Calculated properties

Formula  Symmetry  Functional  Remark  Result
cubic TaC  -  WC  -  N(E) within ~0.2 eV of E$_{F}$ 0.312 states/eV per atom; average band velocity magnitude at E$_{F}$ 9.629 10⁵ m/s
intermetallic AgCd$_{5}$  P4/mmm, No. 123  PBEsol  doubtful: the cell is unstable against strain in DFT  c$_{11}$ 63.93 GPa; c$_{12}$ 79.08 GPa; c$_{13}$ 59.76 GPa; c$_{33}$ 81.75 GPa; c$_{44}$ -13.59 GPa
intermetallic CuAl  Pm$\bar{3}$m, No. 221  N12  -  N(E) within ~0.2 eV of E$_{F}$ 0.326 states/eV per atom; average band velocity magnitude at E$_{F}$ 7.850 10⁵ m/s; total energy with respect to the Cmcm structure 23.27 meV/atom
HgBiP  R3m  PBEsol  -  c$_{44}$ 9.14 GPa; ν (Hill average) 0.323; polycrystalline P-wave velocity 2.101 km/s; speed of sound (shear waves, polycrystal) 1.075 km/s; Debye temperature Θ$_{D}$ from the average sound velocity 121.0 K
calcium hafnium lead oxide (CaHfPb$_{2}$O$_{6}$)  F$\bar{4}$3m, No. 216  LDA  -  V/N 14.0 Å3/atom
molybdenum zinc carbide (Mo$_{2}$Zn$_{2}$C)  P6$_{3}$/mmc, No. 194  BEEF-vdW  -  E$_{f}$ 0.04 eV per atom
TiSiSe  P4/nmm  r2SCAN  doubtful: it relaxed to a cell whose proportions differ from the given one's by over 8%  minimum optical phonon frequency ω$_{min}$ at the Γ point (imaginary modes negative) 99.97 cm-1
intermetallic CdPt$_{4}$Zn$_{3}$  I4/mmm, No. 139  r2SCAN  -  reflectance at 589 nm 55.65 %; refractive index at a wavelength of 589 nm 2.327; 589 nm extinction coefficient 3.149; refractive index at a wavelength of 193 nm 1.601; 193 nm extinction coefficient 1.812